{"compound": "BiInSr", "space_group": "P3m1", "method": "PET-OMat-S (machine-learned potential)", "elastic stiffness coefficient c44 [GPa]": 18.03, "Poisson's ratio (Hill)": 0.315, "isotropic aggregate VP [km/s]": 2.450, "transverse wave speed cT in a polycrystalline solid [km/s]": 1.272, "Debye temperature (elastic) [K]": 128.4}
{"compound": "Al₂Ga₃P₂Sb₃", "space_group": "R3m", "method": "MACE-MPA-0 (machine-learned potential)", "elastic stiffness coefficient c44 [GPa]": 25.66, "Poisson's ratio (Hill)": 0.299, "hardness (Vickers, empirical estimate) [GPa]": 4.334, "isotropic aggregate VP [km/s]": 4.739, "transverse wave speed cT in a polycrystalline solid [km/s]": 2.537, "Debye temperature (elastic) [K]": 285.8}
{"compound": "PbAlHf₄", "space_group": "I422", "method": "MACE-MPA-0 (machine-learned potential)", "elastic stiffness coefficient c44 [GPa]": 49.85, "Poisson's ratio (Hill)": 0.344, "isotropic aggregate VP [km/s]": 3.683, "transverse wave speed cT in a polycrystalline solid [km/s]": 1.798, "Debye temperature (elastic) [K]": 215.7}
{"compound": "Pd₅YSi", "space_group": "P4/mmm", "method": "PET-OMAD-S (machine-learned potential)", "elastic stiffness coefficient c44 [GPa]": 54.51, "Poisson's ratio (Hill)": 0.325, "isotropic aggregate VP [km/s]": 4.900, "transverse wave speed cT in a polycrystalline solid [km/s]": 2.498, "Debye temperature (elastic) [K]": 330.9}
{"compound": "MnNi₂Co", "space_group": "R3̄m", "method": "PET-OMat-S (machine-learned potential)", "elastic stiffness coefficient c44 [GPa]": 83.83, "Poisson's ratio (Hill)": 0.248, "isotropic aggregate VP [km/s]": 5.679, "transverse wave speed cT in a polycrystalline solid [km/s]": 3.288, "Debye temperature (elastic) [K]": 491.1}
{"compound": "Ca2CN2F2", "space_group": "P-3m1", "method": "PET-MAD-S 1.6 (machine-learned potential)", "elastic stiffness coefficient c44 [GPa]": 12.04, "Poisson's ratio (Hill)": 0.377, "isotropic aggregate VP [km/s]": 6.287, "transverse wave speed cT in a polycrystalline solid [km/s]": 2.794, "Debye temperature (elastic) [K]": 387.2}
{"compound": "ZnHg₂MgTe₄", "space_group": "R3m", "method": "PBEsol", "elastic stiffness coefficient c44 [GPa]": 12.06, "Poisson's ratio (Hill)": 0.344, "isotropic aggregate VP [km/s]": 3.083, "transverse wave speed cT in a polycrystalline solid [km/s]": 1.502, "Debye temperature (elastic) [K]": 157.4}
{"compound": "ThNa₂P₂", "space_group": "P3̄m1", "method": "PET-OMat-S+D3(BJ) (machine-learned potential)", "elastic stiffness coefficient c44 [GPa]": 30.90, "Poisson's ratio (Hill)": 0.255, "isotropic aggregate VP [km/s]": 4.515, "transverse wave speed cT in a polycrystalline solid [km/s]": 2.590, "Debye temperature (elastic) [K]": 298.2}